DFT results

Task: estimate the PBE result for a (100)-oriented surface of YNbO4 (yttrium niobate) (space group P2_1) (10.4 Å thick).
Answer: ionization potential 6.78 eV

Q: What does PBEsol give for InGa2Al2As5 (space group R3m)?
A: The formation energy is -0.32 eV/atom.